Simulation summary

Task: estimate the r²SCAN molecular dynamics result for the recoil ejection of N from the surface of initially clean Cu(111) with 18.2 N atoms added per nm² (outermost N atom with 4 N-Cu bonds to the surface, 6.513 eV recoil along the outward surface normal, 0.66 nm² cell, 0 K, single trajectory).
Answer: outward normal displacement of N at t = 5.82 fs 0.54 Å, outward normal displacement of N at t = 12.54 fs 1.07 Å, outward normal displacement of N at t = 19.73 fs 1.50 Å, outward normal displacement of N at t = 31.34 fs 2.02 Å, outward normal displacement of N at t = 45.14 fs 2.53 Å and outward normal displacement of N at t = 60.3 fs 3.03 Å